When K2NiF4-type Ca2GeO4 is calculated with r2SCAN, the largest principal effective mass of holes is 2.33 m₀, the VB1–VB2 splitting at the VBM is 0.25 eV, the minimum energy separation to the next conduction band for states near the CBM is 1.47 eV and the closest approach in energy of the top valence band to the next lower band around the VBM is 0.16 eV.
We ran r²SCAN+U+rVV10 on BaNi(O2)2 (Immm, no. 71) and found that its density is 4.52 g cm⁻³ and its formation energy ΔEcp relative to the most competing phases is 433 meV per atom.